Simulation summary

tetragonal HfO$_{2}$ ([001] axis strained uniaxially by +2%) was studied in PBEsol, where its cell length a equals 3.557 angstrom, its lattice constant c equals 5.248 angstrom, its mass per unit volume equals 10.53 g/cm³, its average nearest-neighbor distance ⟨d$_{NN}$⟩ equals 2.059 angstrom, its shortest bond length from Hf to its first coordination sphere equals 2.059 angstrom and its distance from hafnium to the furthest atom in its first coordination sphere equals 2.059 angstrom. Measurements on unstrained HfO2 (phase not stated) find a density of 10.108 g/cm³ (X-ray diffraction).

ZnV$_{2}$O$_{6}$ (C2, #5) (biaxial ε$_{∥}$ = +1.5%, (001) plane) was studied in PBEsol (remark: doubtful), where its cell length a equals 10.04 angstrom, its mass per unit volume equals 3.569 g/cm³, its distance from zinc to the furthest atom in its first coordination sphere equals 1.940 angstrom and its out-of-plane strain ε$_{⊥}$ for the (001) orientation equals -0.623 %.

Within PBEsol, Ga$_{2}$NP (P3m1, #156) (biaxial ε$_{∥}$ = -2.4%, (0001) plane) is found to have a cell length a of 3.419 angstrom, a lattice constant c of 5.908 angstrom, a mass per unit volume of 5.122 g/cm³, an average nearest-neighbor distance ⟨d$_{NN}$⟩ of 2.047 angstrom, a shortest bond length from P to its first coordination sphere of 2.233 angstrom and a distance from phosphorus to the furthest atom in its first coordination sphere of 2.352 angstrom.

BiSbSeTe2 (R3m) (at 6 GPa) was studied in PBE+D3(BJ), where its cell length a equals 4.108 angstrom, its lattice constant c equals 28.33 angstrom, its mass per unit volume equals 8.001 g/cm³, its average nearest-neighbor distance ⟨d$_{NN}$⟩ equals 2.951 angstrom, its shortest bond length from Sb to its first coordination sphere equals 2.920 angstrom and its distance from antimony to the furthest atom in its first coordination sphere equals 2.934 angstrom.